First-principles data

## AlN (wurtzite), Mg content 16.7% and Zr content 16.7% of cation sites, (0001) film, ε_xx = ε_yy = -3%, single SQS cell (Al32Mg8Zr8N48)
DFT-PBEsol results
remark: the same calculation in r2SCAN+rVV10 missed its lab check
optical permittivity perpendicular to c: 5.41
optical permittivity along c: 5.66

## hexagonal zinc oxide (ZnO) in P6_3mc, a+c mixed-character threading dislocation, b = (1/3)⟨11-23⟩, u = [0001], gliding on (1-100), lowest-energy core of those found, periodic array of dipoles, d_core–core = 17 Å
HSE06 on r2SCAN geometries results
remark: this method missed its lab check
highest filled level above the bulk valence band (over both cores, with a bulk gap of 2.54 eV): 0.14 eV
lowest empty level above the bulk valence band (over both cores, with a bulk gap of 2.54 eV): 2.45 eV

## θ-Al2O3 in C2/m, vacancy of Al, charge -1, spin 1, on the Al site with 4 O at a mean 1.77 Å, about C2h symmetry, nucleus: Al with 6 O at 1.85 to 2.02 Å, 1.89 Å from the atom with the most spin, mean of 4 alike
DD-PBE0 on HSE06 geometries results
remark: the isotropic part lacks core polarization
isotropic ²⁷Al hyperfine coupling a: -12.4 MHz
axial ²⁷Al hyperfine coupling b (A∥ = a + 2b): 0.62 MHz

## H/Si(001)-(2×1) (fully covered apart from the reacting sites), gain peak (mostly the Ge-H stretch of GeH bonded to Ge and two Si) in the infrared difference spectrum (after less before, reacting groups only, field normal to the surface, 20 cm-1 line width) of the step GeH4(g) → GeH3* + H* (at the two atoms of one dimer (bare Ge and bare Ge)), 2.4 nm² surface cell
r2SCAN+rVV10 results
remark: the product may have lower forms
harmonic wavenumber: 2063 cm-1

## 2×1 reconstruction of the clean Si(001) surface, reaction Si3H8(g) → SiH(SiH3)2* + H* (dissociative adsorption) at neighbouring atoms of two dimers in one row (bare Ge and bare Ge), 2.36 nm² supercell
RPBE//r2SCAN+rVV10 results
remark: not checked against measurements; a state with two lone dangling bonds may have a lower, spin-polarized form
reaction energy (from the separated reactants to the product): -0.59 eV

## H2O2 on the chlorinated rutile TiO2(110) surface carrying 2.6 terminal and 2.6 bridging Cl atoms per nm², undissociated, 0.87 molecules/nm²
ωB97M-V//r2SCAN+rVV10 results
remark: not checked against measurements; depends on the slab's thickness; at best metastable, as a reacted form is lower in r2SCAN+rVV10
adsorption energy (negative if bound): -1.29 eV

## polar Pca2₁ phase of ZrO2 with 6.25 cat.% Ce, (001) film, 0% biaxial strain, Zr30Ce2O64 SQS cell, homogeneous polarization switching via Pbcm with O crossing the cation planes
r2SCAN+rVV10 results
mean travel of the anions relative to the cations: 0.722 Å
effective charge of an anion over its travel: -2.03 e

## amorphous HfO2 capacitor with TaN(001) electrodes and 4.8 excess O atoms per nm², Ta atom (bonded to 6 N at 2.16 to 2.37 Å and 2 Ta at 2.75 to 2.78 Å; 4.3 Å into the electrode from the electrode's outer plane) in a stack
DFT-r2SCAN results
remark: one small model of the interface; the stack has a lower, rebuilt form
Bader charge of Ta (ground state): 1.71 e

## surface decomposition of H2O* to OH* + H* on the Al termination of Al3Ta(110)
optB88-vdW//rev-vdW-DF2 results
remark: the same calculation in rev-vdW-DF2 missed its lab check
activation barrier from the adsorbed reactant: 0.53 eV
energy of the transition state relative to the gas-phase reactant: -0.02 eV

## M-phase (P21/c) HfO2 (-111) film with 5 layers of metal ions and vacuum on both sides, per face and per 44 Å² cell: 2 O exchanged, each for 2 F
r2SCAN+rVV10 results
remark: not checked against measurements
effective coordination number in cation layer 1 (counted from the surface, mean of both faces): 6.7
effective coordination number in cation layer 2 (counted from the surface, mean of both faces): 6.7
effective coordination number in cation layer 3 (counted from the surface, mean of both faces): 6.8

## antiparallel bilayer of WSi2N4 in AbBcBbA CbBaBbC stacking, stacking written from the bottom layer up, anion sites capitalized
optB86b-vdW results
remark: not checked against measurements
valence band maximum relative to the vacuum above: -5.282 eV
conduction band minimum relative to the vacuum above: -3.233 eV

## cubic tungsten (W) in Im-3m, freestanding (111) thin film (t = 3.02 nm), 33 monolayers
DFT-r2SCAN results
remark: this method missed its lab check on elements' work functions
work function: 4.22 eV

## substitutional Hf on the Mo site in freestanding 2H-MoTe2 monolayer
r2SCAN+rVV10 results
remark: such values missed their lab check
transition level above valence band (-1/-2): 1.11 eV
transition level below conduction band (-1/-2): 0.06 eV
transition level relative to the vacuum level (-1/-2): -3.96 eV

## amorphous-phase Ga2O3, Ga atom (bonded to 5 O at 1.81 to 2.04 Å), defect-free, melt-quenched sample 2
r2SCAN with semicore states results
remark: such values missed their lab check; a learned potential made the glass
quadrupole coupling C_Q of ⁷¹Ga: -28.9 MHz

## amorphous mixed oxide of indium, gallium and zinc in the atomic proportions 3:2:1, Ga atom (bonded to 4 O at 1.83 to 1.88 Å), defect-free, melt-quenched sample 1
r2SCAN with semicore states results
remark: such values missed their lab check; a learned potential made the glass
quadrupole coupling C_Q of ⁷¹Ga: 19.1 MHz

## gas-phase dissociative ionization e⁻ + AlH3(py) → AlH3 + pyridine⁺ + 2 e⁻, py: pyridine
CCSD(T)//ωB97X-D3(BJ) results
remark: not checked against measurements
thermochemical threshold energy at 0 K: 10.46 eV